Computed values

1. Pt₂PdSe₃ (Pccm): HSE06 hybrid DFT calculated band gap 0.48 eV
2. In₃Y₄Te₉ (R3̄m): vdW-DF3-opt2 formation energy -0.94 eV per atom
3. ThOBr (P4/nmm), (001) facet: r2SCAN+rVV10 work function 2.53 eV
4. Zn₂GeO₄ (I4̄2d), (110) facet: r2SCAN meta-GGA surface energy 1.04 J/m²